First-principles data

[HSE06 hybrid DFT] beta-gallium(III) oxide, complex of a substitutional Ca impurity at the Ga site and a substitutional Zr impurity at the Ga site, in its lowest form at each charge (remark: the supercell may bias an open shell's anisotropy; it may have changed its form; not checked against measurements): formation energy at -2% (001) biaxial strain relative to the unstrained crystal, charge state +1, Fermi level at the valence band maximum = 647 meV
[HSE06 hybrid DFT] 4H-silicon carbide, complex of a substitutional Ti impurity at the Si site and N at an interstitial site, in its lowest form at each charge (remark: a charge isn't stable at this strain; not checked against measurements): formation energy at -2% (001) biaxial strain relative to the unstrained crystal, q = 0 = 1074 meV